DFT results

compound & space group & functional & remark & result \\
\hline
Ni$_{2}$VSn & C2/m & DFT-r2SCAN & has imaginary modes & largest imaginary phonon frequency -23 cm-1; largest phonon frequency in the Brillouin zone 255 cm-1 \\
NbV$_{2}$O$_{7}$ & Pa-3 & r²SCAN+U & has imaginary modes & largest imaginary phonon frequency -222 cm-1 \\
ZrNbO$_{4}$ & I4$_{1}$md & DFT-r2SCAN & has imaginary modes & largest imaginary phonon frequency -356 cm-1 \\
RbFe(SeO$_{3}$)(SeO$_{4}$) & R-3m & r²SCAN+U & has imaginary modes & largest imaginary phonon frequency -81 cm-1; largest phonon frequency in the Brillouin zone 974 cm-1 \\
SnB2S4 & Cccm & DFT-r2SCAN & has imaginary modes & largest imaginary phonon frequency -27 cm-1; largest phonon frequency in the Brillouin zone 782 cm-1 \\
NaInPaCl6 & P-31c & r²SCAN+rVV10 & has imaginary modes & largest imaginary phonon frequency -15 cm-1; largest phonon frequency in the Brillouin zone 296 cm-1 \\
CoFeP$_{4}$O$_{12}$ & C2/c & r²SCAN+U & has imaginary modes & largest imaginary phonon frequency -20 cm-1; largest phonon frequency in the Brillouin zone 1371 cm-1; highest LO phonon frequency at Γ 1359 cm-1 \\
PbO & Aem2 & r²SCAN+rVV10 & has imaginary modes & largest imaginary phonon frequency -120 cm-1; largest phonon frequency in the Brillouin zone 533 cm-1; highest LO phonon frequency at Γ 532 cm-1 \\
La$_{4}$MgCo & F-43m & DFT-r2SCAN & has imaginary modes & largest imaginary phonon frequency -34 cm-1; largest phonon frequency in the Brillouin zone 255 cm-1 \\
Mg$_{2}$CrF$_{6}$ & P4$_{2}$/mnm & r²SCAN+U & has imaginary modes & largest imaginary phonon frequency -96 cm-1; largest phonon frequency in the Brillouin zone 600 cm-1; highest LO phonon frequency at Γ 600 cm-1 \\
BiCr$_{2}$TiO$_{8}$ & Cmmm & r²SCAN+U & has imaginary modes & largest imaginary phonon frequency -388 cm-1 \\
BaZr(AsO$_{4}$)$_{2}$ & P-3 & DFT-r2SCAN & has imaginary modes & largest imaginary phonon frequency -27 cm-1; largest phonon frequency in the Brillouin zone 975 cm-1 \\
ScMoF6 & Fm-3m & r²SCAN+U & has imaginary modes & largest imaginary phonon frequency -35 cm-1; largest phonon frequency in the Brillouin zone 669 cm-1; highest LO phonon frequency at Γ 663 cm-1 \\
Zn2In2F7 & C2/m & DFT-r2SCAN & has imaginary modes & largest imaginary phonon frequency -194 cm-1 \\
CaCuTi(PO$_{4}$)$_{3}$ & R3c & DFT-r2SCAN & has imaginary modes & largest imaginary phonon frequency -25 cm-1; largest phonon frequency in the Brillouin zone 1208 cm-1; highest LO phonon frequency at Γ 1208 cm-1 \\
K$_{3}$La(PO$_{4}$)$_{2}$ & P2$_{1}$/m & DFT-r2SCAN & has imaginary modes & largest imaginary phonon frequency -52 cm-1; largest phonon frequency in the Brillouin zone 1123 cm-1; highest LO phonon frequency at Γ 1123 cm-1 \\